4H-SiC (space group P63mc), C on Si's site next to interstitial H, 4H polytype, charge 0, spin 1/2, on the hexagonal site of Si, about Cs symmetry, nucleus: Si with 4 C at 1.88 to 1.94 Å, 3.05 Å from the atom with the most spin, mean of 2 alike | HSE (remark: the isotropic part lacks core polarization) | A_iso(²⁹Si): -22.5 MHz | anisotropic ²⁹Si hyperfine constant b (A∥ = a + 2b): -1.65 MHz
diamond cubic Si, Scᵢ, charge +2, spin 1/2, about C3v symmetry, nucleus: Si with 4 Si at 2.35 to 2.47 Å and 1 Sc at 2.77 Å, 2.77 Å from the atom with the most spin, mean of 3 alike | PBEsol on HSE06 geometries (remark: the isotropic part lacks core polarization) | A_iso(²⁹Si): 3.77 MHz | anisotropic ²⁹Si hyperfine constant b (A∥ = a + 2b): -0.97 MHz
beta-Si₃N₄, Mg_Si–Hᵢ complex, charge 0, spin 1/2, about Cs symmetry, nucleus: Si with 4 N at 1.74 Å, 3.3 Å from the atom with the most spin, mean of 2 alike | DD-PBE0 on HSE06 geometries (remark: the isotropic part lacks core polarization) | A_iso(²⁹Si): 3.81 MHz | anisotropic ²⁹Si hyperfine constant b (A∥ = a + 2b): -0.48 MHz
low quartz (SiO₂), Au_Si, charge +1, spin 1, about C1 symmetry, nucleus: Si with 4 O at 1.60 to 1.67 Å, 3.2 Å from the atom with the most spin, mean of 2 alike | DD-PBE0 on HSE06 geometries (remark: the isotropic part lacks core polarization) | A_iso(²⁹Si): 9.95 MHz | anisotropic ²⁹Si hyperfine constant b (A∥ = a + 2b): -0.24 MHz